Simulation summary

| Compound | System | Functional | Remark | Result |
|---|---|---|---|---|
| fluorine–sulfur neutral-atom pair in isolation | lowest-lying state found, central collision (b = 0), energy in the centre-of-mass frame | scalar-relativistic r2SCAN | not checked against measurements | internuclear separation at closest approach for E = 1000 eV 0.3431 Å; internuclear separation at closest approach for E = 3000 eV 0.2103 Å |
| vanadium–selenium neutral-atom pair in isolation | lowest-lying state found, central collision (b = 0), energy in the centre-of-mass frame | scalar-relativistic Hartree-Fock | not checked against measurements | internuclear separation at closest approach for E = 1000 eV 0.544 Å; internuclear separation at closest approach for E = 3000 eV 0.3813 Å |
| fluorine–argon neutral-atom pair in isolation | lowest-lying state found, central collision (b = 0), energy in the centre-of-mass frame | scalar-relativistic ωB97M-V | not checked against measurements | internuclear separation at closest approach for E = 1 eV 1.813 Å; internuclear separation at closest approach for E = 3 eV 1.574 Å; internuclear separation at closest approach for E = 10 eV 1.270 Å; internuclear separation at closest approach for E = 30 eV 1.002 Å; internuclear separation at closest approach for E = 100 eV 0.765 Å; internuclear separation at closest approach for E = 300 eV 0.572 Å |
| phosphorus–arsenic neutral-atom pair in isolation | lowest-lying state found, central collision (b = 0), energy in the centre-of-mass frame | scalar-relativistic PBE0 | not checked against measurements | internuclear separation at closest approach for E = 1 eV 1.577 Å; internuclear separation at closest approach for E = 3 eV 1.527 Å; internuclear separation at closest approach for E = 10 eV 1.406 Å; internuclear separation at closest approach for E = 30 eV 1.221 Å; internuclear separation at closest approach for E = 100 eV 0.949 Å; internuclear separation at closest approach for E = 300 eV 0.712 Å |
| germanium–thallium neutral-atom pair in isolation | lowest-lying state found, central collision (b = 0), energy in the centre-of-mass frame | scalar-relativistic PBE0 | not checked against measurements | internuclear separation at closest approach for E = 300 eV 0.932 Å; internuclear separation at closest approach for E = 1000 eV 0.687 Å; internuclear separation at closest approach for E = 3000 eV 0.506 Å |
| an isolated pair of neutral Mo and Ag atoms | lowest electronic state found, head-on collision, by centre-of-mass energy | scalar-relativistic LDA | not checked against measurements | internuclear separation at closest approach for E = 1 eV 1.959 Å; internuclear separation at closest approach for E = 3 eV 1.855 Å; internuclear separation at closest approach for E = 10 eV 1.659 Å; internuclear separation at closest approach for E = 30 eV 1.426 Å; internuclear separation at closest approach for E = 100 eV 1.153 Å; internuclear separation at closest approach for E = 300 eV 0.919 Å |
| oxygen–lanthanum neutral-atom pair in isolation | lowest-lying state found, central collision (b = 0), energy in the centre-of-mass frame | scalar-relativistic MP2 | not checked against measurements; less sure, as one determinant describes the pair poorly; the basis may hold a barely bound electron too tightly | internuclear separation at closest approach for E = 3000 eV 0.3125 Å |
| chromium–gold neutral-atom pair in isolation | lowest-lying state found, central collision (b = 0), energy in the centre-of-mass frame | scalar-relativistic LDA | not checked against measurements | internuclear separation at closest approach for E = 1000 eV 0.646 Å; internuclear separation at closest approach for E = 3000 eV 0.4651 Å |
| hydrogen–chlorine neutral-atom pair in isolation | lowest-lying state found, central collision (b = 0), energy in the centre-of-mass frame | scalar-relativistic MP2 | not checked against measurements | internuclear separation at closest approach for E = 1 eV 0.883 Å; internuclear separation at closest approach for E = 3 eV 0.841 Å; internuclear separation at closest approach for E = 10 eV 0.745 Å; internuclear separation at closest approach for E = 30 eV 0.605 Å; internuclear separation at closest approach for E = 100 eV 0.4147 Å; internuclear separation at closest approach for E = 300 eV 0.2432 Å |
| an isolated pair of neutral Fe and Ba atoms | lowest electronic state found, head-on collision, by centre-of-mass energy | scalar-relativistic CCSD(T) | not checked against measurements; less sure, as one determinant describes the pair poorly | internuclear separation at closest approach for E = 1 eV 2.084 Å; internuclear separation at closest approach for E = 3 eV 1.818 Å |
| rubidium–xenon neutral-atom pair in isolation | lowest-lying state found, central collision (b = 0), energy in the centre-of-mass frame | scalar-relativistic r2SCAN | not checked against measurements | internuclear separation at closest approach for E = 1 eV 2.826 Å; internuclear separation at closest approach for E = 3 eV 2.469 Å; internuclear separation at closest approach for E = 10 eV 2.066 Å; internuclear separation at closest approach for E = 30 eV 1.689 Å; internuclear separation at closest approach for E = 100 eV 1.286 Å; internuclear separation at closest approach for E = 300 eV 0.970 Å |
| carbon–arsenic neutral-atom pair in isolation | lowest-lying state found, central collision (b = 0), energy in the centre-of-mass frame | scalar-relativistic MP2 | not checked against measurements | internuclear separation at closest approach for E = 1 eV 1.309 Å; internuclear separation at closest approach for E = 3 eV 1.264 Å; internuclear separation at closest approach for E = 10 eV 1.160 Å; internuclear separation at closest approach for E = 30 eV 1.003 Å; internuclear separation at closest approach for E = 100 eV 0.769 Å; internuclear separation at closest approach for E = 300 eV 0.555 Å |
| chromium–lutetium neutral-atom pair in isolation | lowest-lying state found, central collision (b = 0), energy in the centre-of-mass frame | scalar-relativistic MP2 | not checked against measurements; less sure, as one determinant describes the pair poorly | internuclear separation at closest approach for E = 1 eV 1.911 Å |
| calcium–tellurium neutral-atom pair in isolation | lowest-lying state found, central collision (b = 0), energy in the centre-of-mass frame | scalar-relativistic Hartree-Fock | not checked against measurements | internuclear separation at closest approach for E = 1 eV 2.231 Å; internuclear separation at closest approach for E = 3 eV 2.092 Å; internuclear separation at closest approach for E = 10 eV 1.828 Å; internuclear separation at closest approach for E = 30 eV 1.512 Å; internuclear separation at closest approach for E = 100 eV 1.169 Å; internuclear separation at closest approach for E = 300 eV 0.869 Å |
| an isolated pair of neutral Mg and K atoms | lowest electronic state found, head-on collision, by centre-of-mass energy | scalar-relativistic ωB97M-V | not checked against measurements | internuclear separation at closest approach for E = 1000 eV 0.4149 Å; internuclear separation at closest approach for E = 3000 eV 0.2514 Å |
| yttrium–tungsten neutral-atom pair in isolation | lowest-lying state found, central collision (b = 0), energy in the centre-of-mass frame | scalar-relativistic ωB97M-V | not checked against measurements | internuclear separation at closest approach for E = 300 eV 0.939 Å; internuclear separation at closest approach for E = 1000 eV 0.699 Å; internuclear separation at closest approach for E = 3000 eV 0.516 Å |
| an isolated pair of neutral Sr and Nb atoms | lowest electronic state found, head-on collision, by centre-of-mass energy | scalar-relativistic CCSD(T) | not checked against measurements | internuclear separation at closest approach for E = 3 eV 1.985 Å; internuclear separation at closest approach for E = 10 eV 1.717 Å; internuclear separation at closest approach for E = 30 eV 1.461 Å; internuclear separation at closest approach for E = 100 eV 1.169 Å; internuclear separation at closest approach for E = 300 eV 0.911 Å; internuclear separation at closest approach for E = 1000 eV 0.648 Å |
| rubidium–bismuth neutral-atom pair in isolation | lowest-lying state found, central collision (b = 0), energy in the centre-of-mass frame | scalar-relativistic Hartree-Fock | not checked against measurements | internuclear separation at closest approach for E = 300 eV 0.996 Å; internuclear separation at closest approach for E = 1000 eV 0.735 Å; internuclear separation at closest approach for E = 3000 eV 0.531 Å |
| sodium–xenon neutral-atom pair in isolation | lowest-lying state found, central collision (b = 0), energy in the centre-of-mass frame | scalar-relativistic Hartree-Fock | not checked against measurements; the basis may hold a barely bound electron too tightly | internuclear separation at closest approach for E = 3000 eV 0.3504 Å |
| oxygen–tin neutral-atom pair in isolation | lowest-lying state found, central collision (b = 0), energy in the centre-of-mass frame | scalar-relativistic LDA | not checked against measurements | internuclear separation at closest approach for E = 1 eV 1.384 Å; internuclear separation at closest approach for E = 3 eV 1.351 Å; internuclear separation at closest approach for E = 10 eV 1.266 Å; internuclear separation at closest approach for E = 30 eV 1.125 Å; internuclear separation at closest approach for E = 100 eV 0.898 Å; internuclear separation at closest approach for E = 300 eV 0.675 Å |
| fluorine–magnesium neutral-atom pair in isolation | lowest-lying state found, central collision (b = 0), energy in the centre-of-mass frame | scalar-relativistic LDA | not checked against measurements | internuclear separation at closest approach for E = 1000 eV 0.3144 Å; internuclear separation at closest approach for E = 3000 eV 0.1836 Å |
| calcium–platinum neutral-atom pair in isolation | lowest-lying state found, central collision (b = 0), energy in the centre-of-mass frame | scalar-relativistic ωB97M-V | not checked against measurements | internuclear separation at closest approach for E = 300 eV 0.853 Å; internuclear separation at closest approach for E = 1000 eV 0.628 Å; internuclear separation at closest approach for E = 3000 eV 0.4447 Å |
| zirconium–ruthenium neutral-atom pair in isolation | lowest-lying state found, central collision (b = 0), energy in the centre-of-mass frame | scalar-relativistic MP2 | not checked against measurements | internuclear separation at closest approach for E = 300 eV 0.901 Å; internuclear separation at closest approach for E = 1000 eV 0.670 Å |
| titanium–yttrium neutral-atom pair in isolation | lowest-lying state found, central collision (b = 0), energy in the centre-of-mass frame | scalar-relativistic MP2 | not checked against measurements; far from CCSD(T), as second order isn't enough | internuclear separation at closest approach for E = 10 eV 1.514 Å; internuclear separation at closest approach for E = 30 eV 1.305 Å |
| an isolated pair of neutral N and Pd atoms | lowest electronic state found, head-on collision, by centre-of-mass energy | scalar-relativistic Hartree-Fock | not checked against measurements | internuclear separation at closest approach for E = 3 eV 1.486 Å; internuclear separation at closest approach for E = 10 eV 1.258 Å; internuclear separation at closest approach for E = 30 eV 1.046 Å; internuclear separation at closest approach for E = 100 eV 0.819 Å; internuclear separation at closest approach for E = 300 eV 0.632 Å; internuclear separation at closest approach for E = 1000 eV 0.431 Å |
| argon–antimony neutral-atom pair in isolation | lowest-lying state found, central collision (b = 0), energy in the centre-of-mass frame | scalar-relativistic Hartree-Fock | not checked against measurements | internuclear separation at closest approach for E = 1 eV 2.789 Å; internuclear separation at closest approach for E = 3 eV 2.341 Å; internuclear separation at closest approach for E = 10 eV 1.808 Å; internuclear separation at closest approach for E = 30 eV 1.477 Å; internuclear separation at closest approach for E = 100 eV 1.140 Å; internuclear separation at closest approach for E = 300 eV 0.847 Å |
| an isolated pair of neutral B and Bi atoms | lowest electronic state found, head-on collision, by centre-of-mass energy | scalar-relativistic r2SCAN | not checked against measurements | internuclear separation at closest approach for E = 300 eV 0.657 Å; internuclear separation at closest approach for E = 1000 eV 0.4423 Å; internuclear separation at closest approach for E = 3000 eV 0.2882 Å |
| chlorine–bismuth neutral-atom pair in isolation | lowest-lying state found, central collision (b = 0), energy in the centre-of-mass frame | scalar-relativistic PBE0 | not checked against measurements; lacks spin-orbit coupling, which matters here | internuclear separation at closest approach for E = 1 eV 1.896 Å; internuclear separation at closest approach for E = 3 eV 1.821 Å; internuclear separation at closest approach for E = 10 eV 1.658 Å; internuclear separation at closest approach for E = 30 eV 1.437 Å; internuclear separation at closest approach for E = 100 eV 1.143 Å |
| rubidium–cesium neutral-atom pair in isolation | lowest-lying state found, central collision (b = 0), energy in the centre-of-mass frame | scalar-relativistic LDA | not checked against measurements | internuclear separation at closest approach for E = 1000 eV 0.700 Å; internuclear separation at closest approach for E = 3000 eV 0.4927 Å |
| carbon–strontium neutral-atom pair in isolation | lowest-lying state found, central collision (b = 0), energy in the centre-of-mass frame | scalar-relativistic Hartree-Fock | not checked against measurements | internuclear separation at closest approach for E = 1 eV 1.835 Å; internuclear separation at closest approach for E = 3 eV 1.699 Å; internuclear separation at closest approach for E = 10 eV 1.358 Å; internuclear separation at closest approach for E = 30 eV 1.084 Å; internuclear separation at closest approach for E = 100 eV 0.832 Å; internuclear separation at closest approach for E = 300 eV 0.604 Å |
| arsenic–lead neutral-atom pair in isolation | lowest-lying state found, central collision (b = 0), energy in the centre-of-mass frame | scalar-relativistic Hartree-Fock | not checked against measurements; lacks spin-orbit coupling, which matters here | internuclear separation at closest approach for E = 1 eV 2.149 Å; internuclear separation at closest approach for E = 3 eV 1.978 Å; internuclear separation at closest approach for E = 10 eV 1.730 Å; internuclear separation at closest approach for E = 30 eV 1.475 Å; internuclear separation at closest approach for E = 100 eV 1.189 Å |
| zinc–bismuth neutral-atom pair in isolation | lowest-lying state found, central collision (b = 0), energy in the centre-of-mass frame | scalar-relativistic PBE0 | not checked against measurements | internuclear separation at closest approach for E = 300 eV 0.925 Å; internuclear separation at closest approach for E = 1000 eV 0.682 Å; internuclear separation at closest approach for E = 3000 eV 0.502 Å |